DFT results

- lithium alanate [Pban]: r²SCAN (remark: the crystal is unstable) average H<sub>2</sub> desorption energy for complete release 0.34 eV per molecule
- LiBH4 [Pnma]: r²SCAN average H<sub>2</sub> desorption energy for complete release 0.88 eV per molecule, total releasable H<sub>2</sub> content by weight 18.51 %